Relaxed structures from a DFT study of the reaction F* + H* → HF(g) (recombinative desorption) at two bonded surface atoms (Si-F and C-H) on otherwise H-covered 4H-SiC(11-20)

They can include metastable forms, forms that only their symmetry keeps from distorting, and reference structures, such as a clean host or a free molecule. Many lattices were held, and may come from another functional. Learned potentials proposed many of the starting structures, and made any amorphous part.

A slab (40 C, 1 F, 31 H and 40 Si atoms), relaxed in r2SCAN+rVV10 with the first 32 atoms held:
112
Lattice="10.6518 0 0 0 10.0684 0 0 0 22.5" pbc="T T F"
H 0.185 2.021 6
H 5.511 2.021 6
H 3.736 4.538 6
H 9.062 4.538 6
H 1.59 7.055 6
H 6.916 7.055 6
H 3.365 9.572 6
H 8.691 9.572 6
H 3.172 2.25 6.335
H 8.498 2.25 6.335
H 1.397 4.767 6.335
H 6.723 4.767 6.335
H 3.929 7.284 6.335
H 9.255 7.284 6.335
H 0.379 9.801 6.335
H 5.704 9.801 6.335
Si 2.663 0 7.217
Si 7.989 0 7.217
C 2.663 1.89 7.217
C 7.989 1.89 7.217
Si 0.888 2.517 7.217
Si 6.213 2.517 7.217
C 0.888 4.407 7.217
C 6.213 4.407 7.217
Si 4.438 5.034 7.217
Si 9.764 5.034 7.217
C 4.438 6.924 7.217
C 9.764 6.924 7.217
Si 0.888 7.551 7.217
Si 6.213 7.551 7.217
C 0.888 9.441 7.217
C 6.213 9.441 7.217
Si 5.319 0.005 8.739
Si 10.641 0.005 8.738
C 5.325 1.896 8.741
C 10.651 1.896 8.743
Si 3.556 2.515 8.738
Si 8.88 2.522 8.74
C 3.549 4.399 8.745
C 8.882 4.403 8.744
Si 1.778 5.04 8.74
Si 7.114 5.038 8.738
C 1.776 6.93 8.744
C 7.102 6.929 8.743
Si 3.545 7.558 8.735
Si 8.872 7.556 8.739
C 3.547 9.438 8.745
C 8.872 9.437 8.745
Si 4.462 5.041 10.248
Si 2.654 0.004 10.276
Si 7.985 0.005 10.28
C 2.661 1.896 10.272
C 7.991 1.897 10.274
Si 0.887 2.521 10.279
Si 6.219 2.522 10.278
C 0.888 4.409 10.274
C 6.23 4.412 10.273
Si 9.762 5.039 10.283
C 4.438 6.931 10.272
C 9.761 6.931 10.276
Si 0.879 7.558 10.275
Si 6.218 7.556 10.282
C 0.881 9.443 10.273
C 6.21 9.44 10.272
Si 5.321 0.006 11.807
Si 10.641 0.007 11.812
C 5.324 1.886 11.804
C 10.65 1.895 11.815
Si 3.563 2.501 11.805
Si 8.879 2.525 11.817
C 3.527 4.392 11.817
C 8.884 4.404 11.824
Si 1.764 5.049 11.81
C 1.773 6.933 11.813
C 7.104 6.931 11.821
Si 3.531 7.573 11.795
Si 8.873 7.559 11.817
C 3.546 9.444 11.814
C 8.873 9.442 11.818
Si 7.117 5.038 11.851
Si 4.648 5.115 13.056
Si 2.656 0.015 13.343
Si 7.977 0.026 13.343
C 2.648 1.89 13.316
C 7.964 1.893 13.316
Si 0.893 2.529 13.336
Si 6.217 2.552 13.334
C 0.871 4.392 13.311
C 6.204 4.385 13.334
C 4.464 6.914 13.296
C 9.782 6.921 13.324
Si 0.877 7.565 13.339
C 0.911 9.427 13.312
C 6.231 9.429 13.309
Si 9.766 5.045 13.363
Si 6.236 7.57 13.36
H 3.168 2.26 14.212
H 8.454 2.272 14.224
H 1.39 4.741 14.219
H 3.946 7.184 14.226
H 9.273 7.287 14.226
H 0.394 9.772 14.22
H 5.722 9.783 14.218
H 0.209 2.06 14.575
H 5.519 2.051 14.551
H 9.106 4.567 14.598
H 1.582 7.097 14.568
H 6.899 7.115 14.604
H 3.347 9.608 14.575
H 8.663 9.619 14.577
H 6.713 4.707 14.971
F 6.911 4.743 15.925
